Task: estimate the DFT (r2SCAN) result for In₃Sn (#71).
Answer: ε_2^inter(0.5 eV) 161, ε_2^inter(0.75 eV) 114, ε_2^inter(1 eV) 58, ε_2^inter(1.25 eV) 35, ε_2^inter(1.5 eV) 22 and ε_2^inter(2 eV) 16